DFT results

formula & symmetry & system & theory & ideal strength under tension parallel to c [GPa] & ε at σ$_{max}$ in tension [%] \\
\hline
Sm4Cd3 & I4/mmm & along: 0 0 1 & r2SCAN & 2.37 & 10 \\